With PBE+D3, we obtain for hcp Mg (P63/mmc) (+1% biaxial strain in the (0001) plane) a D(E) averaged from about 0.2 eV below to about 0.2 eV above EF of 0.424 states/eV per atom, a Drude ħω_p (rms average over x, y and z) of 7.678 eV, an in-plane Drude plasma frequency of 7.550 eV, a Drude plasma frequency for light polarized along c of 7.927 eV, a product of resistivity and electron mean free path, averaged over directions of 9.613 10⁻¹⁶ Ω m² and an in-plane ρλ product of 9.846 10⁻¹⁶ Ω m².
Calculations on WGeSi (Fdd2) with SCAN yield a D(E) averaged from about 0.2 eV below to about 0.2 eV above EF of 0.348 states/eV per atom.